HSE gives orthorhombic SrInCuS2Se [Cmcm] a calculated lowest direct bandgap of 1.252 eV.